First-principles data

ωB97X gives CuAg₂NbS₃Te in Cc, No. 9 a calculated band gap of 6.5 eV.

optB88-vdW gives Ti₃SiO in Pm3̄m, No. 221 a calculated band gap of 0.0 eV.

r2SCAN+SOC gives In₂GaS in Cmcm, No. 63 ((010) in-plane biaxial strain of -2%) a calculated band gap of 0.0 eV.

B1WC predicts that γ-Ba₄Ta₂O₉ in P6₃/m, No. 176 has a calculated band gap of 5.5 eV.

DD-r2SCANH predicts that RaO in P6₃/mmc, No. 194 has a calculated band gap of 4.0 eV.

HSE06 predicts that Li₄Pd₂GaAl in P6̄m2, No. 187 has a calculated band gap of 0.0 eV.

LAK predicts that MgPd₂Ga in Fm3̄m, No. 225 has a calculated band gap of 0.0 eV.

r²SCAN predicts that YRu₃Si₂ in P6/mmm, No. 191 ((101̄0) in-plane biaxial strain of -2%) has a calculated band gap of 0.0 eV.